Calculations on Ga2 La1 Pd1 Pt2 (space group #65) with DFT (r2SCAN) yield an average La Bader charge of 1.67 e, an average Pd Bader charge of -0.57 e, an average Pt Bader charge of -1.03 e and an average Ga Bader charge of 0.48 e. With DFT (r2SCAN), we obtain for Hf1 O8 P2 Rb2 (space group #147) an average Rb Bader charge of 0.89 e, an average Hf Bader charge of 2.85 e, an average P Bader charge of 3.89 e and an average O Bader charge of -1.55 e. Calculations on Ga1 Sn2 Ti6 (space group #189) with DFT (r2SCAN) yield an average Ti Bader charge of 0.98 e, an average Ga Bader charge of -2.20 e and an average Sn Bader charge of -1.84 e. Calculations on Fr2AgCmCl6 (space group Fm-3m) with r2SCAN+rVV10 yield an average Fr Bader charge of 0.89 e, an average Ag Bader charge of 0.65 e, an average QTAIM charge on Cm of 2.01 e and an average Cl Bader charge of -0.74 e. Calculations on Al1 Ba1 Ge1 (space group #198) with DFT (r2SCAN) yield an average Ba Bader charge of 1.21 e, an average Al Bader charge of 0.88 e and an average Ge Bader charge of -2.09 e. Calculations on Au1 Ir1 Sr5 (space group #15) with DFT (r2SCAN) yield an average Sr Bader charge of 1.05 e, an average Ir Bader charge of -2.91 e and an average Au Bader charge of -2.32 e. Calculations on Al4 Ge2 La1 Pd1 (space group #166) with DFT (r2SCAN) yield an average La Bader charge of 1.50 e, an average Pd Bader charge of -3.78 e, an average Al Bader charge of 1.70 e and an average Ge Bader charge of -2.26 e. With DFT (r2SCAN), we obtain for Tm3Ni6Al2 (space group Im-3m) an average Tm Bader charge of 1.34 e, an average Ni Bader charge of -1.08 e and an average Al Bader charge of 1.23 e. With DFT (r2SCAN), we obtain for Cu1 Ga1 Mn1 Pt1 (space group #216) an average Mn Bader charge of 0.77 e, an average Pt Bader charge of -1.19 e, an average Cu Bader charge of 0.04 e and an average Ga Bader charge of 0.37 e. Calculations on Cs1 Na2 Np1 O5 (space group #71) with DFT (r2SCAN) yield an average Cs Bader charge of 0.86 e, an average Na Bader charge of 0.89 e, an average Np Bader charge of 2.87 e and an average O Bader charge of -1.10 e. With DFT (r2SCAN), we obtain for O6 Pt2 Ra1 (space group #162) an average Ra Bader charge of 1.75 e, an average Pt Bader charge of 1.82 e and an average O Bader charge of -0.90 e. Calculations on Co1 Nb1 Ni2 (space group #38) with DFT (r2SCAN) yield an average Nb Bader charge of 1.27 e, an average Co Bader charge of -0.37 e and an average Ni Bader charge of -0.45 e.